r2SCAN + transition-state theory with r2SCAN vibrations run on orthorhombic CaSi [No. 63], Ca-rich by 0.2 at.% (remark: this method missed its lab check on diffusion in compounds; a lower path may exist; uses lower magnetic states in which it wasn't relaxed) finished: Arrhenius activation energy at 300 °C of the net-transport (not tracer) diffusivity of Si (along a) = 2.44 eV, log10 of the net-transport (not tracer) diffusivity of Si in cm²/s at 100 °C (along a) = -39.0, log10 of the net-transport (not tracer) diffusivity of Si in cm²/s at 300 °C (along a) = -26.7, log10 of the net-transport (not tracer) diffusivity of Si in cm²/s at 400 °C (along a) = -23.6, prefactor of the net-transport (not tracer) diffusivity of Si (along a) = 5e-06 cm²/s, activation volume of the net-transport (not tracer) diffusivity of Si (along a) = 0.06 atomic volumes
r2SCAN+rVV10//rev-vdW-DF2 run on the reaction HN(CH3)2* → N(CH3)2* + H* on Si-terminated IrSi(011) (axes b < a < c) (remark: the same calculation in rev-vdW-DF2 missed its lab check) finished: activation barrier from the adsorbed reactant = 0.82 eV, energy of the transition state relative to the gas-phase reactant = -1.16 eV